First-principles data

[r2SCAN+rVV10] LaTh4Se5 (C2/m): nearest neighbours (Th–Se) = 2.95 Å, nearest neighbours (La–Se) = 3.00 Å
[DFT-r2SCAN] ZrTi2Pt9 (P4/mmm): nearest neighbours (Pt–Pt) = 2.77 Å, nearest neighbours (Ti–Pt) = 2.77 Å, nearest neighbours (Zr–Pt) = 2.80 Å
[DFT-r2SCAN] In6SnBi (P4/mmm): nearest neighbours (In–In) = 3.29 Å, nearest neighbours (In–Sn) = 3.29 Å, nearest neighbours (In–Bi) = 3.37 Å
[DFT-r2SCAN] CrPuO4(OH)2 (P-1): nearest neighbours (O–H) = 0.97 Å, nearest neighbours (Pu–O) = 1.90 Å, nearest neighbours (Cr–O) = 1.92 Å
[DFT-r2SCAN] BaPdAsO6 (P312): nearest neighbours (As–O) = 1.84 Å, nearest neighbours (Pd–O) = 1.97 Å, nearest neighbours (Ba–O) = 2.68 Å
[r2SCAN+rVV10] triclinic C15H13NO3 (P-1): nearest neighbours (C–H) = 1.08 Å, nearest neighbours (O–N) = 1.22 Å, nearest neighbours (C–O) = 1.38 Å, nearest neighbours (C–C) = 1.39 Å
[DFT-r2SCAN] trigonal AlMoSi (P3212): nearest neighbours (Al–Si) = 2.57 Å, nearest neighbours (Mo–Si) = 2.58 Å
[DFT-r2SCAN] rhombohedral MnH4P2O4 (R-3): nearest neighbours (H–P) = 1.41 Å, nearest neighbours (P–O) = 1.50 Å, nearest neighbours (Mn–O) = 2.09 Å
[DFT-r2SCAN] HfRu2Zn (P4/mmm): nearest neighbours (Hf–Ru) = 2.70 Å, nearest neighbours (Ru–Zn) = 2.70 Å
[DFT-r2SCAN] rhombohedral Ag4LaCa2Ba (R-3m): nearest neighbours (La–Ag) = 3.14 Å, nearest neighbours (Ca–Ag) = 3.22 Å, nearest neighbours (Ba–Ag) = 3.39 Å
[DFT-r2SCAN] tetragonal MgCa5 (P4/mmm): nearest neighbours (Ca–Mg) = 3.44 Å, nearest neighbours (Ca–Ca) = 3.87 Å
[r2SCAN+U] orthorhombic ZnMg14CuO16 (Pmmm): nearest neighbours (Cu–O) = 2.03 Å, nearest neighbours (Mg–O) = 2.04 Å, nearest neighbours (Zn–O) = 2.09 Å